Compound  Space group  Theory  Result
Ni2Co6FeY3  R-3m, No. 166  r2SCAN meta-GGA  nearest neighbours (Co–Ni) 2.44 Å; nearest neighbours (Fe–Co) 2.53 Å; nearest neighbours (Y–Co) 2.86 Å; nearest neighbours (Y–Ni) 2.88 Å
In3Pd2Y2  C2/m, No. 12  r2SCAN meta-GGA  nearest neighbours (Pd–In) 2.73 Å; nearest neighbours (Y–Pd) 2.99 Å
Pt4Ni7Ge  Cm, No. 8  r2SCAN meta-GGA  nearest neighbours (Ni–Ge) 2.43 Å; nearest neighbours (Ni–Ni) 2.48 Å; nearest neighbours (Ni–Pt) 2.51 Å
MoLiCs2Cl6  R-3m, No. 166  r2SCAN+U+rVV10  nearest neighbours (Mo–Cl) 2.47 Å; nearest neighbours (Li–Cl) 2.54 Å; nearest neighbours (Cs–Cl) 3.60 Å
PuLaK2O4  P2/m, No. 10  r2SCAN meta-GGA  nearest neighbours (Pu–O) 2.38 Å; nearest neighbours (La–O) 2.45 Å; nearest neighbours (K–O) 2.81 Å
EuBN2  R-3c, No. 167  r2SCAN meta-GGA  nearest neighbours (B–N) 1.46 Å; nearest neighbours (Eu–N) 2.46 Å
Ga2Pt8Sb  C2/m, No. 12  r2SCAN meta-GGA  nearest neighbours (Pt–Ga) 2.55 Å; nearest neighbours (Pt–Sb) 2.58 Å
Ni2MnCr  I4/mmm, No. 139  r2SCAN meta-GGA  nearest neighbours (Cr–Ni) 2.55 Å; nearest neighbours (Mn–Ni) 2.55 Å
Ni2CoGa  I4/mmm  r2SCAN meta-GGA  nearest neighbours (Ni–Co) 2.50 Å; nearest neighbours (Ni–Ga) 2.50 Å
Y4ScSe5  I4/m  r2SCAN meta-GGA  nearest neighbours (Sc–Se) 2.77 Å; nearest neighbours (Y–Se) 2.86 Å
Cs3PaS8  I-42m  r2SCAN+rVV10  nearest neighbours (S–S) 2.09 Å; nearest neighbours (Pa–S) 2.68 Å; nearest neighbours (Cs–S) 3.31 Å
Tc3AlO12  R3c, No. 161  r2SCAN meta-GGA  nearest neighbours (Tc–O) 1.67 Å; nearest neighbours (Al–O) 1.88 Å